CoNi₃Si₈ in Cmmm (biaxially strained by +1.5% in the (010) plane) was studied in DFT-LDA, where its electronic DOS in a window of about ±0.4 eV centered on the Fermi energy equals 0.207 states/eV per atom.
Fe₁₂Ga₂SiGe in I4/mmm (moments aligned ferromagnetically) was studied in r2SCAN meta-GGA, where its electronic DOS in a window of about ±0.4 eV centered on the Fermi energy equals 0.744 states/eV per atom, its DOS spin polarization near E_F equals -48.36 % and its largest local magnetic moment (spin contribution) equals 2.588 Bohr magnetons.
ZrSnSi₆C₄Ge₄ in Amm2 was studied in DFT-LDA, where its electronic DOS in a window of about ±0.4 eV centered on the Fermi energy equals 0.283 states/eV per atom.
Within HSEsol, WCr10 in C2/m (+1% biaxial strain in the (010) plane, other dimensions held) is found to have an electronic DOS in a window of about ±0.4 eV centered on the Fermi energy of 0.448 states/eV per atom.
Within r2SCAN+rVV10, HfTi3CN2 in P1 (-1.6% uniaxial strain along [100]) is found to have an electronic DOS in a window of about ±0.4 eV centered on the Fermi energy of 0.328 states/eV per atom.
Within HSE06 hybrid DFT, titanium aluminium carbide 312 in P6₃/mmc is found to have an electronic DOS in a window of about ±0.4 eV centered on the Fermi energy of 0.224 states/eV per atom.
Within r2SCAN meta-GGA, CuGeF6 in P-3 (remark: doubtful: the average over energy may be far from the value at the Fermi level itself, and can even change the other way) is found to have an electronic DOS in a window of about ±0.4 eV centered on the Fermi energy of 0.297 states/eV per atom.
Within r2SCAN meta-GGA, Co₅NiAl₆ in Cmmm is found to have an electronic DOS in a window of about ±0.4 eV centered on the Fermi energy of 0.540 states/eV per atom.
Within HSE06 hybrid DFT, Sc3SnN2 in P63/mmc (at 6 GPa) is found to have an electronic DOS in a window of about ±0.4 eV centered on the Fermi energy of 0.173 states/eV per atom.
Within HSE06 hybrid DFT, platinum triiodide in P321 is found to have an electronic DOS in a window of about ±0.4 eV centered on the Fermi energy of 0.416 states/eV per atom.
Within rSCAN, MgCu₅S₅Se in P3m1 is found to have an electronic DOS in a window of about ±0.4 eV centered on the Fermi energy of 0.667 states/eV per atom.
Within GAM, Fe₂NiPdTe₈ in C2/m (in the Fe₂PdPtTe₈ lattice) is found to have an electronic DOS in a window of about ±0.4 eV centered on the Fermi energy of 0.783 states/eV per atom, a DOS spin polarization near E_F of -38.43 % and a largest local magnetic moment (spin contribution) of 1.672 Bohr magnetons.
TaWNb2Si4As4 in I4mm (on the lattice of TaWNb2Si4P4) was studied in DFT (PBEsol), where its electronic DOS in a window of about ±0.4 eV centered on the Fermi energy equals 0.256 states/eV per atom, its VRH shear modulus G equals 137.6 GPa, its VRH Young's modulus equals 345.0 GPa, its stiffness matrix element C11 equals 472.5 GPa, its stiffness matrix element C12 equals 77.13 GPa and its stiffness matrix element C13 equals 137.9 GPa.
IrIn2 in Fddd was studied in optB88-vdW, where its electronic DOS in a window of about ±0.4 eV centered on the Fermi energy equals 0.571 states/eV per atom.
Within r2SCAN meta-GGA, TiNbPt14 in P-1 is found to have an electronic DOS in a window of about ±0.4 eV centered on the Fermi energy of 0.822 states/eV per atom.
Within DFT (PBEsol), CaCu₄As₂ in P4₂/mnm is found to have an electronic DOS in a window of about ±0.4 eV centered on the Fermi energy of 0.238 states/eV per atom.